| Compound | System | Method | Remark | Result |
|---|---|---|---|---|
| a 6-layer stack of WSe2 in AbA BcB CaC BcB CaC AbA stacking | sites lettered from the bottom, anions in capitals | r²SCAN+rVV10 | not checked against measurements | mean electrostatic potential at the atomic positions in layer 5 referenced to that in layer 4 (bottom layer counted first) -48.4 mV; areal density of electrons transferred upward from layer 4 to layer 5 1.48 ×10¹² cm⁻²; mean electrostatic potential at the atomic positions in layer 6 referenced to that in layer 5 (bottom layer counted first) -54.9 mV; areal density of electrons transferred upward from layer 5 to layer 6 1.50 ×10¹² cm⁻² |
| a 5-layer stack of MoSe2 in AbA BcB AbA CaC AbA stacking | sites lettered from the bottom, anions in capitals | r²SCAN+rVV10 | not checked against measurements | mean electrostatic potential at the atomic positions in layer 5 referenced to that in layer 4 (bottom layer counted first) -54.1 mV; areal density of electrons transferred upward from layer 4 to layer 5 1.59 ×10¹² cm⁻² |